Computed values

Compound  Space group  Case  Theory  Remark  Result
CoPd (11$\bar{2}$0)  P$\bar{6}$m2, No. 187  film thickness 6.6 Å  DFT (r2SCAN)  -  mean NN distance 2.447 angstrom; vertical distance between the film's topmost and bottommost nuclei 5.474 angstrom; closest atom–atom distance 2.317 angstrom
LaRuGe  P4/nmm, No. 129  -  v2-sregTM  -  mean density of states in a window of roughly ±0.4 eV centred on E$_F$ 0.704 states/eV per atom
HfZrTi$_6$Pd$_8$In$_4$Sb$_4$  C2, No. 5  -  DFT (r2SCAN)  doubtful  effective mass of electrons 1.13 m_e
CuNbO$_3$  R$\bar{3}$, No. 148  -  hybrid DFT (HSE06)  doubtful  effective mass of electrons 2.16 m_e